{"compound": "calcium metavanadate", "space_group": "C2/c", "method": "r2SCAN meta-GGA", "Ca-projected mean phonon frequency [cm⁻¹]": 214, "V-projected mean phonon frequency [cm⁻¹]": 405, "O-projected mean phonon frequency [cm⁻¹]": 426}